Simulation summary

Formula & Space group & Method & Result \\
\hline
FeNi2 & Cm & r²SCAN & average Bader volume of Fe 10.6 Å^3; average Bader volume of Ni 11.2 Å^3 \\
MoMnRuAl & F-43m & r²SCAN & average Bader charge of Mo 0.26 e; average Bader charge of Mn 0.12 e; average Bader charge of Ru -1.86 e; average Bader charge of Al 1.49 e \\